Computed values

Calculations on VCl$_3$ (vanadium(III) chloride) [No. 162] with r2SCAN+D3(BJ) yield a largest local magnetic moment (spin contribution) of 1.815 μ_B. With r2SCAN+D3(BJ)-ATM, we obtain for a (100)-oriented surface of RuK$_2$Cl$_4$Br$_2$ [No. 139] (film thickness 10.4 Å) a largest local magnetic moment (spin contribution) of 1.460 μ_B. Calculations on the (001) surface of Cd2CuP2O8 [P-1] (19.5 Å film) with hybrid DFT (HSE06) yield a largest local magnetic moment (spin contribution) of 0.773 μ_B. With DD-r2SCANH, we obtain for neutral H in an interstitial position (H$_{i}$) in Tl$_3$OAt [No. 194] (30-site supercell) (remark: doubtful: differences from other cells or methods may come from unequal k-meshes, smearings or other settings) a largest local magnetic moment (spin contribution) of 0.281 μ_B.